Calculated properties

compound; system; method; remark; result
gas-phase oxidative addition Ir(C2H4)Cp + SiH2Cl2 → IrH(SiHCl2)(C2H4)Cp; -; ωB97X-D3(BJ); -; "product Si-H distance for the bond that was broken 2.32 Å; Mayer bond order (MBO) of the cleaved Si–H bond in the product 0.16; Ir-Si distance in the product (new bond) 2.28 Å; Mayer bond order (MBO) of the newly formed Ir–Si bond in the product 0.89; Ir-H distance in the product (new bond) 1.58 Å; Mayer bond order (MBO) of the newly formed Ir–H bond in the product 0.77"
gas-phase protonolysis TS for SiH(CH3)3 + CH3OH → Si(CH3)3(OCH3) + H2; singlet path; ωB97X-D3(BJ); -; "distance between the Si and H atoms of the bond being broken 1.80 Å; Mayer bond index of the breaking Si···H bond 0.56; distance between the H and O atoms of the bond being broken 1.08 Å; Mayer bond index of the breaking H···O bond 0.59; Si-O distance (forming bond) 1.93 Å; Mayer bond order (MBO) of the Si–O bond being formed 0.56"
gas-phase oxidative-addition TS for Co(CH2CHCH2)(CO)2 + SiH4 → CoH(CH2CHCH2)(SiH3)(CO)2; singlet path; ωB97X-D3(BJ); -; "distance between the Si and H atoms of the bond being broken 1.72 Å; Mayer bond index of the breaking Si···H bond 0.45; Co-Si distance (forming bond) 2.34 Å; Mayer bond order (MBO) of the Co–Si bond being formed 0.63; Co-H distance (forming bond) 1.51 Å; Mayer bond order (MBO) of the Co–H bond being formed 0.47"
transition state on the gas-phase abstraction pathway from SiHCl3 + O to SiCl3 + OH; triplet path; ωB97X-D3(BJ); -; "distance between the Si and H atoms of the bond being broken 1.57 Å; Mayer bond index of the breaking Si···H bond 0.70; O-H distance (forming bond) 1.38 Å; Mayer bond order (MBO) of the O–H bond being formed 0.31"
gaseous SiH3SiH⁻; doublet, anion of: silylsilylene; ωB97X-D3(BJ); -; "Si–H distance (center to ligand) 1.541 Å; Si–Si separation 2.342 Å; H-Si-Si angle (at the central atom) 90 degrees"
the intermediate in the aqueous cleavage of the Si-H bond of Si(SiH3)3-H (a cluster model of silicon) by HF2⁻ with NH4⁺; "3 further explicit waters, etchant at 1 mol/L, its parts already together, associative path; at this point: adduct"; B3LYP-D4/C-PCM; -; "r(Si–H_leaving) 1.491 Å; Si-F bond length (entering group) 1.929 Å; angle of the new bond relative to the bond to the leaving group 86 degrees"
second transition state in the aqueous cleavage of the Si-H bond of Si(OH)F2-H by OH⁻; "3 further explicit waters, etchant at 1 mol/L, associative path; at this point: Si-H breaks"; B3LYP-D4/C-PCM; -; "r(Si–H_leaving) 2.451 Å; abs(ν_imag) 312 cm^-1"
TS for the homogeneous vapor-phase exchange of ligands that converts SiH2Cl2 and Zn(C2H5)2 into SiHCl2CH2CH3 and ZnH(C2H5); singlet path; ωB97X-D3(BJ); -; "distance between the Si and H atoms of the bond being broken 1.61 Å; Mayer bond index of the breaking Si···H bond 0.52; distance between the Zn and C atoms of the bond being broken 2.19 Å; Mayer bond index of the breaking Zn···C bond 0.36; Si-C distance (forming bond) 2.12 Å; Mayer bond order (MBO) of the Si–C bond being formed 0.70"
the second intermediate in the aqueous cleavage of the Si-H bond of SiH(SiH3)2-H (a cluster model of silicon) by OH⁻; "2 further explicit waters, etchant at 1 mol/L, associative path; at this point: with the bond broken and a new group on the center"; B3LYP-D4/C-PCM; -; "r(Si–H_leaving) 3.457 Å; Si-O bond length (entering group) 1.652 Å; angle of the new bond relative to the bond to the leaving group 37 degrees"
gaseous SiH(NMe2)⁻; doublet, anion of: (dimethylamido)hydridosilicon; ωB97X-D3(BJ); "more diffuse functions might bind the anion more; the ion is at best metastable"; "Si–H distance (center to ligand) 1.544 Å; Si–N distance 1.806 Å; ∠H–Si–N 94 degrees"
gaseous SiH3Ph⁺; doublet, cation of: phenylsilane; ωB97X-D3(BJ); -; "Si–H distance (center to ligand) 1.476 Å; Si–C distance (center to ligand) 1.905 Å; smallest ∠(C–Si–H) 105 degrees; maximum bond angle θ(C-Si-H) 108 degrees; H-Si-H bond angle (min.) 111 degrees; largest angle subtended at Si by two H atoms 114 degrees"
first transition state in the aqueous cleavage of the Si-H bond of Si(OSiH3)(SiH3)(OH)-H (a cluster model of silicon with oxygen) by HF2⁻; "3 further explicit waters, etchant at 1 mol/L, associative path; at this point: Si-F forms"; B3LYP-D4/C-PCM; -; "r(Si–H_leaving) 1.478 Å; abs(ν_imag) 58 cm^-1; Si-F distance (forming bond) 2.292 Å; angle between the forming bond and the leaving-group bond 78 degrees"
gas-phase oxidative addition IrCp(CO) + SiH4 → IrH(SiH3)Cp(CO); -; ωB97X-D3(BJ); -; "product Si-H distance for the bond that was broken 2.51 Å; Mayer bond order (MBO) of the cleaved Si–H bond in the product 0.09; Ir-Si distance in the product (new bond) 2.34 Å; Mayer bond order (MBO) of the newly formed Ir–Si bond in the product 0.94; Ir-H distance in the product (new bond) 1.58 Å; Mayer bond order (MBO) of the newly formed Ir–H bond in the product 0.83"